Calculations on monoclinic In₂Ba₃P₄ [C2/c] with strained cells' stresses (r2SCAN+rVV10) yield a longitudinal modulus CL as entered in AMSET of 78 GPa.

With r2SCAN+rVV10, we obtain for the trigonal PdCoSb₂(101̄0) surface [P3̄m1] a surface energy per unit area of 1.17 J/m2.

Calculations on triclinic La₂Si₃O₉ [P1̄] with r2SCAN+rVV10 yield a net magnetization of 0.00 μB/atom.

With r2SCAN+rVV10, we obtain for Na3Sn4S8 [P2/m] an atomic volume of 23.1 Å³ per atom.